* amorphous GaZnO_x (Ga/Zn = 1/1), O atom (bonded to 2 Ga and 1 Zn; to 2 Ga without the defect; 2.29 Å from the defect) at an O vacancy holding one H (charge +1; as H on metal; the missing O was bonded to 1 Ga and 3 Zn; nearest metals Zn at 1.7 Å, Zn at 1.8 Å, Zn at 2.6 Å, Ga at 3.2 Å and Ga at 3.2 Å): DFT-r2SCAN (remark: such values missed their lab check; a learned potential made the glass; includes a lasting rearrangement of the glass) ¹⁷O quadrupole coupling C_Q (eQV_zz/h) 5.60 MHz, ηQ 0.79
* amorphous 4:2:3 indium-gallium-zinc oxide, O atom (neighbours Zn at 1.93 Å (which has 4 O), Zn at 2.06 Å (4 O), Zn at 2.07 Å (4 O), In at 2.18 Å (5 O); 2.58 Å from the defect) at an O vacancy (charge +2; the missing O was bonded to 2 In and 2 Zn; nearest metals In at 2.2 Å, Zn at 2.3 Å, Zn at 2.4 Å, In at 2.5 Å and In at 3.4 Å): HSE06 on r²SCAN geometries (remark: such values missed their lab check; a learned potential made the glass) ¹⁷O quadrupole coupling C_Q (eQV_zz/h) 3.11 MHz, ηQ 0.40
* amorphous InGaO_x (In/Ga = 1/5), O atom (bonded to 2 In and 2 Ga; 3.84 Å from the defect) at interstitial H (charge -1; as a hydroxyl; nearest metals Ga at 2.4 Å, Ga at 2.7 Å, In at 2.7 Å, Ga at 2.9 Å and Ga at 3.6 Å): LAK on r²SCAN geometries (remark: such values missed their lab check; a learned potential made the glass; metals trap two of the electrons, and in HSE06 such forms are almost never as stable as charge +1; includes a lasting rearrangement of the glass) ¹⁷O quadrupole coupling C_Q (eQV_zz/h) -3.10 MHz
* a-InGaZnO4 (low density, 4.75 g/cc), O atom (bonded to 1 In, 2 Ga and 1 Zn at 1.84 to 2.35 Å), defect-free, quenched sample 6: DFT-r2SCAN (remark: such values missed their lab check; a learned potential made the glass) ¹⁷O quadrupole coupling C_Q (eQV_zz/h) -3.54 MHz, ηQ 0.46
* amorphous InGaO_x (In/Ga = 1/1), O atom (bonded to 2 In and 1 Ga; 2.93 Å from the defect) at interstitial H (charge -1; as a hydroxyl; nearest metals Ga at 2.6 Å, In at 2.6 Å, In at 2.6 Å, In at 2.7 Å and In at 3.2 Å): LAK on r²SCAN geometries (remark: such values missed their lab check; a learned potential made the glass; it may ionize in a larger cell; metals trap two of the electrons, and in HSE06 such forms are almost never as stable as charge +1) ¹⁷O quadrupole coupling C_Q (eQV_zz/h) 5.43 MHz
* amorphous 1:2:1 indium-gallium-zinc oxide, O atom (bonded to 2 Ga and 1 Zn at 1.81 to 2.02 Å), defect-free, quenched sample 4: r²SCAN with semicore states (remark: such values missed their lab check; a learned potential made the glass) ¹⁷O quadrupole coupling C_Q (eQV_zz/h) 5.62 MHz
* amorphous 1:3:6 indium-gallium-zinc oxide, O atom (bonded to 1 In and 3 Zn; 3.43 Å from the defect) at interstitial H (charge -1; as a hydroxyl; nearest metals Zn at 2.4 Å, Ga at 2.4 Å, Zn at 2.6 Å, Ga at 2.9 Å and Zn at 3.2 Å): HSE06 on r²SCAN geometries (remark: such values missed their lab check; a learned potential made the glass; it may ionize in a larger cell; metals trap two of the electrons, and in HSE06 such forms are almost never as stable as charge +1) ¹⁷O quadrupole coupling C_Q (eQV_zz/h) 2.06 MHz
* amorphous 1:4:1 indium-gallium-zinc oxide, O atom (bonded to 3 Ga; to 3 Ga and 1 Zn without the defect; 3.07 Å from the defect) at an O vacancy (charge +2; the missing O was bonded to 1 In and 2 Ga; nearest metals Ga at 2.4 Å, In at 2.5 Å, Ga at 2.9 Å, Ga at 2.9 Å and Ga at 3.3 Å): HSE06 on r²SCAN geometries (remark: such values missed their lab check; a learned potential made the glass) ¹⁷O quadrupole coupling C_Q (eQV_zz/h) 4.94 MHz
* am-In2O3, O atom (bonded to 3 In at 2.04 to 2.15 Å), defect-free, quenched sample 2: r²SCAN with semicore states (remark: such values missed their lab check; a learned potential made the glass) ¹⁷O quadrupole coupling C_Q (eQV_zz/h) 5.14 MHz
* amorphous 3:1:2 indium-gallium-zinc oxide, O atom (bonded to 2 In and 1 Ga; 1.72 Å from the defect) at interstitial H (charge +1; as a hydroxyl; nearest metals Zn at 2.3 Å, Ga at 2.4 Å, Zn at 2.7 Å, In at 2.8 Å and Ga at 2.9 Å): DFT-r2SCAN (remark: such values missed their lab check; a learned potential made the glass) ¹⁷O quadrupole coupling C_Q (eQV_zz/h) 4.02 MHz, ηQ 0.47
* amorphous 5:1:6 indium-gallium-zinc oxide, O atom (bonded to 4 Zn; 3.60 Å from the defect) at interstitial H (charge -1; as a hydroxyl; nearest metals Zn at 2.3 Å, Zn at 2.3 Å, Zn at 2.5 Å, In at 2.6 Å and Ga at 2.7 Å): HSE06 on r²SCAN geometries (remark: such values missed their lab check; a learned potential made the glass; it may ionize in a larger cell; metals trap two of the electrons, and in HSE06 such forms are almost never as stable as charge +1; includes a lasting rearrangement of the glass) ¹⁷O quadrupole coupling C_Q (eQV_zz/h) 1.90 MHz
* amorphous 1:1:2 indium-gallium-zinc oxide, O atom (bonded to 1 Ga and 2 Zn at 1.81 to 1.96 Å), defect-free, quenched sample 2: DFT-r2SCAN (remark: such values missed their lab check; a learned potential made the glass) ¹⁷O quadrupole coupling C_Q (eQV_zz/h) 4.85 MHz, ηQ 0.82
* amorphous InGaO_x (In/Ga = 1/2), O atom (bonded to 2 In and 1 Ga; 3.62 Å from the defect) at interstitial H (charge -1; as a hydroxyl; nearest metals In at 2.6 Å, In at 2.8 Å, Ga at 2.9 Å, Ga at 3.0 Å and Ga at 3.4 Å): DFT-r2SCAN (remark: such values missed their lab check; a learned potential made the glass; metals trap two of the electrons, and in HSE06 such forms are almost never as stable as charge +1) ¹⁷O quadrupole coupling C_Q (eQV_zz/h) 4.98 MHz, ηQ 0.16
* amorphous 4:1:1 indium-gallium-zinc oxide, O atom (bonded to 2 In, 1 Ga and 1 Zn at 1.93 to 2.26 Å), defect-free, quenched sample 3: LAK on r²SCAN geometries (remark: such values missed their lab check; a learned potential made the glass) ¹⁷O quadrupole coupling C_Q (eQV_zz/h) 2.84 MHz
* amorphous GaZnO_x (Ga/Zn = 1/5), O atom (bonded to 1 Ga and 3 Zn; 3.87 Å from the defect) at interstitial H (charge -1; as a hydroxyl; nearest metals Zn at 2.4 Å, Zn at 2.4 Å, Zn at 2.4 Å, Ga at 2.9 Å and Zn at 2.9 Å): DFT-r2SCAN (remark: such values missed their lab check; a learned potential made the glass; metals trap two of the electrons, and in HSE06 such forms are almost never as stable as charge +1) ¹⁷O quadrupole coupling C_Q (eQV_zz/h) 2.05 MHz, ηQ 0.77
* amorphous 2:2:1 indium-gallium-zinc oxide, O atom (bonded to 3 Ga at 1.87 to 1.98 Å), defect-free, quenched sample 2: r²SCAN with semicore states (remark: such values missed their lab check; a learned potential made the glass) ¹⁷O quadrupole coupling C_Q (eQV_zz/h) 6.21 MHz
* amorphous In-Ga oxide (In:Ga = 2:1), O atom (bonded to 3 In and 1 Ga; 3.91 Å from the defect) at interstitial H (charge -1; as a hydroxyl; nearest metals In at 2.4 Å, In at 2.6 Å, In at 2.7 Å, In at 2.8 Å and Ga at 3.1 Å): HSE06 on r²SCAN geometries (remark: such values missed their lab check; a learned potential made the glass; metals trap two of the electrons, and in HSE06 such forms are almost never as stable as charge +1; the sign means little, as η is near 1) ¹⁷O quadrupole coupling C_Q (eQV_zz/h) -1.17 MHz
* amorphous 1:1:4 indium-gallium-zinc oxide, O atom (bonded to 4 Zn at 1.91 to 2.03 Å), defect-free, quenched sample 3: r²SCAN with semicore states (remark: such values missed their lab check; a learned potential made the glass) ¹⁷O quadrupole coupling C_Q (eQV_zz/h) 1.97 MHz
* amorphous InZnO_x (In/Zn = 5/1), O atom (bonded to 3 In and 1 Zn; 3.51 Å from the defect) at interstitial H (charge -1; as a hydroxyl; nearest metals In at 2.7 Å, In at 2.8 Å, In at 2.8 Å, In at 2.8 Å and In at 2.9 Å): HSE06 on r²SCAN geometries (remark: such values missed their lab check; a learned potential made the glass; metals trap two of the electrons, and in HSE06 such forms are almost never as stable as charge +1; includes a lasting rearrangement of the glass) ¹⁷O quadrupole coupling C_Q (eQV_zz/h) 2.09 MHz
* amorphous 2:1:1 indium-gallium-zinc oxide, O atom (bonded to 2 In and 1 Ga at 1.83 to 2.15 Å), defect-free, quenched sample 6: HSE06 on r²SCAN geometries (remark: such values missed their lab check; a learned potential made the glass) ¹⁷O quadrupole coupling C_Q (eQV_zz/h) 4.19 MHz
* amorphous 2:3:1 indium-gallium-zinc oxide, O atom (bonded to 2 In and 1 Zn; 3.57 Å from the defect) at an O vacancy holding one H (charge +1; as H on metal; the missing O was bonded to 2 In and 1 Ga; nearest metals Ga at 1.7 Å, In at 2.1 Å, In at 3.3 Å, In at 3.5 Å and Ga at 3.6 Å): LAK on r²SCAN geometries (remark: such values missed their lab check; a learned potential made the glass) ¹⁷O quadrupole coupling C_Q (eQV_zz/h) 3.61 MHz
* amorphous Ga2O3, O atom (bonded to 3 Ga; 2.76 Å from the defect) at interstitial H (charge -1; as a hydroxyl; nearest metals Ga at 2.4 Å, Ga at 2.6 Å, Ga at 2.7 Å, Ga at 2.8 Å and Ga at 2.9 Å): LAK on r²SCAN geometries (remark: such values missed their lab check; a learned potential made the glass; metals trap two of the electrons, and in HSE06 such forms are almost never as stable as charge +1; includes a lasting rearrangement of the glass) ¹⁷O quadrupole coupling C_Q (eQV_zz/h) 4.73 MHz
* amorphous InZnO_x (In/Zn = 2/1), O atom (bonded to 3 In; 3.34 Å from the defect) at an O vacancy (charge 0; the missing O was bonded to 3 In; nearest metals In at 1.7 Å, In at 1.8 Å, In at 2.8 Å, In at 3.3 Å and In at 3.7 Å): LAK on r²SCAN geometries (remark: such values missed their lab check; a learned potential made the glass) ¹⁷O quadrupole coupling C_Q (eQV_zz/h) 4.28 MHz
* amorphous 3:1:1 indium-gallium-zinc oxide, O atom (bonded to 2 In and 1 Ga at 1.82 to 2.09 Å), defect-free, quenched sample 4: HSE06 on r²SCAN geometries (remark: such values missed their lab check; a learned potential made the glass) ¹⁷O quadrupole coupling C_Q (eQV_zz/h) 5.51 MHz